Formula  Space group  System  Method  Remark  Result
reactant complex of the gas-phase reaction Mo(CO)5 + Si(OH)3(Si(OH)3) → Mo(Si(OH)3)2(CO)5  -  singlet; second reactant: a molecular model of an oxygen vacancy, which is an Si-Si bond; surface modeled: silica  ωB97X-D3(BJ)  -  entropy at 298 K and 1 bar relative to the separated reactants -182.2 J/(mol K); Mo-O distance (additional bond between the two reactants) 2.32 Å; Mo-O Mayer bond order (additional bond between the two reactants) 0.18; total Hirshfeld charge on the first reactant's atoms -0.13 e
Br-terminated Si(100)-(2×1) (one Br per dimer atom)  -  Ga atom (in C2H6Ga; bonded to 2 C, and to Br of the surface) of reacted GaMe3 (split into C2H6BrGa (with Br from the slab, with no bond to the surface) and CH3 (on Si)), coverage = 0.85/nm2  r2SCAN+rVV10  other products may be lower  bond length Ga-C 1.94 Å; bond length Ga-Br (to the surface) 2.33 Å; height above the adsorbate-free surface's top heavy atom 2.8 Å
amorphous In-Ga-Zn oxide (In:Ga:Zn = 1:3:2)  -  O atom (bonded to 1 In and 2 Ga; 3.48 Å from the defect) at an O vacancy holding one H (charge +1; as H on metal; the missing O was bonded to 3 Ga; nearest metals Ga at 1.8 Å, Ga at 1.8 Å, Ga at 3.3 Å, Ga at 3.4 Å and Ga at 3.4 Å)  r²SCAN  not checked against measurements; a learned potential made the glass; without the cell's charged background, about 0.2 eV higher per unit of positive charge; with the core hole its sign may differ  initial-state O 1s binding-energy shift (relative to its element's mean in the defect-free film) -0.20 eV; initial-state O 1s binding-energy shift (relative to the same atom without the defect) -0.25 eV
monoclinic HfO2  P21/c  Nb on Hf's site next to a vacancy of O, charge -1, spin 1, on the O site with 4 Hf at a mean 2.20 Å, about C1 symmetry, nucleus: Hf with 7 O at 2.04 to 2.26 Å, 3.41 Å from the atom with the most spin  HSE06  hardly checked against measurements for such a metal; the isotropic part lacks core polarization  isotropic ¹⁷⁷Hf hyperfine coupling a 8.85 MHz; axial ¹⁷⁷Hf hyperfine coupling b (A∥ = a + 2b) -0.20 MHz